DFT results

Q: What does DFT-r2SCAN give for HfZrTi2O8 in Cm (-1% uniaxial strain along [010])?
A: The lowest zone-center optical phonon frequency (negative if imaginary) is 99.56 1/cm, the mean high-frequency relative permittivity is 4.501 and the n_avg (long-wavelength limit, mean over directions) is 2.122.

Task: estimate the DFT-PBE result for Sr₂NCl in No. 166 (biaxially strained by -1.5% in the (0001) plane).
Answer: lowest zone-center optical phonon frequency (negative if imaginary) 104.0 1/cm

Q: What does SevenNet-0 (machine-learned potential) give for NbRuCoAl in No. 99 (biaxially strained by -2.4% in the (001) plane) (remark: doubtful: it relaxed to a cell whose proportions differ from the given one's by over 8%)?
A: The lowest zone-center optical phonon frequency (negative if imaginary) is 97.32 1/cm.

Task: estimate the PBE+D3(BJ) result for K2Se3 in Cmc21.
Answer: lowest zone-center optical phonon frequency (negative if imaginary) 52.90 1/cm

Q: What does PET-OMat-S (machine-learned potential) give for Zr7V in P-6m2?
A: The lowest zone-center optical phonon frequency (negative if imaginary) is 32.60 1/cm.

Task: estimate the DFT (LDA) result for Sn₂SbI in No. 187.
Answer: lowest zone-center optical phonon frequency (negative if imaginary) 56.33 1/cm

Q: What does DFT-PBE give for ZnHgSeTe in No. 160?
A: The lowest zone-center optical phonon frequency (negative if imaginary) is 27.40 1/cm.

Q: What does SevenNet-0 (machine-learned potential) give for V₃Sb₂Se₃ in No. 189?
A: The lowest zone-center optical phonon frequency (negative if imaginary) is -35.33 1/cm.

Q: What does DFT-r2SCAN give for OsSb₂ in No. 58?
A: The lowest zone-center optical phonon frequency (negative if imaginary) is 98.79 1/cm.

Q: What does DFT-PBEsol give for CeIr₅ in No. 191?
A: The lowest zone-center optical phonon frequency (negative if imaginary) is -27.59 1/cm.

Task: estimate the DFT-r2SCAN result for VSiC₂ in No. 186.
Answer: lowest zone-center optical phonon frequency (negative if imaginary) 124.2 1/cm

Task: estimate the DFT-PBEsol result for Mg2AsI in R3m (-1.5% uniaxial strain along [11-20]).
Answer: lowest zone-center optical phonon frequency (negative if imaginary) 37.60 1/cm